DFT results

trigonal Zn$_2$ZrN$_2$ (P$\bar{3}$m1, No. 164) / r²SCAN / ΔE$_f$: -0.7 eV atom⁻¹
Sc2C3N6 (R-3c) / r²SCAN+SOC / ΔE$_f$: -0.9 eV atom⁻¹
orthorhombic LaAgTe$_2$ (P2$_1$2$_1$2$_1$, No. 19) / GGA-PBEsol / ΔE$_f$: -0.9 eV atom⁻¹
KNaLiVTe4 (I-4) / PET-MAD-S 1.6+D3(BJ) (machine-learned potential) / ΔE$_f$: -0.8 eV atom⁻¹